* O3ScY (Pnma), (100) surface plane, outermost layer 2 O, subsurface YO, from the bulk band edges: DFT-r2SCAN CBM depth below vacuum 1.34 eV